Computed values

CdSe [F-43m], (110)-oriented surface, slab thickness 19.5 Å, 1×1 surface unit cell, geometry optimized, interplanar distance at the cut 2.17 Å, mixed Cd/Se termination on both faces
functional: r²SCAN
remark: may be a surface state
E_vac − E_HOMO: 5.98 eV

P [Cmce], (010)-oriented surface, black-phosphorus-type structure, axes a < c < b, 16.0 Å slab, relaxed in the 1×1 cell, cut between atomic planes 3.22 Å apart
functional: r²SCAN+rVV10
remark: may be a surface state
E_vac − E_HOMO: 4.66 eV

BaTiO3 [P4mm], (101)-oriented surface, tetragonal perovskite structure, 17.2 Å slab, relaxed in the 1×1 cell, cut between atomic planes 0.05 Å apart, with O outermost on both sides
functional: r²SCAN
remark: in r2SCAN the structure is unstable, or nearly so, even before it's strained; may depend on the slab's thickness; may be a surface state
depth of the highest occupied level below the vacuum level, smaller of 2 distinct values: 4.01 eV
ionization potential, higher of its 2 distinct values: 6.09 eV

GaN [P63mc], decohesion at a (10-10) layer of indium atoms substituting for gallium, hexagonal wurtzite, indium at 1.51 atoms per nm² or 1 per 4 primitive cells in the plane, uncharged cell, split between atomic planes 1.84 Å apart exposing Ga and N on both surfaces, In on the relaxed free surface after separation
functional: r²SCAN
remark: may be a surface state
vacuum-referenced binding energy of the highest occupied state of the In-bearing face: 5.54 eV